Calculated properties

| Compound | Symmetry | System | Method | Remark | Isotropic part of the nitrogen-14 hyperfine tensor [MHz] | Nitrogen-14 anisotropic hyperfine parameter (A∥ − a)/2 [MHz] |
|---|---|---|---|---|---|---|
| β-Si3N4 | P6_3/m | phosphorus-for-silicon substitution, charge 0, spin 1/2, about C1 symmetry, nucleus: N with 1 P at 1.67 Å and 2 Si at 1.74 to 1.76 Å, 1.67 Å from the atom with the most spin | r²SCAN on HSE06 geometries | this charge is never the stable one; in a test radical the isotropic part was over 25% off the all-electron value | 67.8 | 3.43 |